DFT results

Formula & Symmetry & Case & Theory & Remark & ΔEf [eV] \\
\hline
hexagonal Ta5BGe3 & P6_3/mcm & neutral germanium vacancy, 36-atom supercell, referenced to the pure elements & MACE-MPA-0 (machine-learned potential) & - & 2.46 \\
orthorhombic CdVO3 & Pnma & neutral oxygen vacancy (1-fold site), 40-atom supercell, referenced to the pure elements & r2SCAN+D3(BJ) & doubtful: it includes the strain energy of another functional's geometry & 5.05 \\
KMnSbI6 & P312 & neutral K interstitial, 27-atom cell, from the pure elements & SevenNet-0 (machine-learned potential) & - & -2.11 \\
tetragonal V5B2Ge & I4/mcm & neutral interstitial oxygen atom, 32-atom supercell, referenced to the pure elements & DFT (PBEsol) & - & -2.73 \\
monoclinic BaCaN4 & C2 & neutral interstitial calcium, 24-atom supercell, referenced to the pure elements & OFR2 & doubtful: it includes the strain energy of another functional's geometry & 2.20 \\
triclinic Sn8Si7C & P1 & neutral tin-on-silicon antisite (site 7 of 7), 32-atom supercell, referenced to the pure elements & DFT (r2SCAN) & - & 0.31 \\
MgSc14Hf & P4/mmm & neutral Sc vacancy (site 3 of 5), 32-atom cell, from the pure elements & hybrid DFT (HSE06) & doubtful: it includes the strain energy of another functional's geometry & 1.82 \\
monoclinic Ni4AuAgIn6 & P2/m & neutral silver-on-nickel antisite (site 3 of 4), 36-atom supercell, referenced to the pure elements & DFT (r2SCAN) & - & 0.62 \\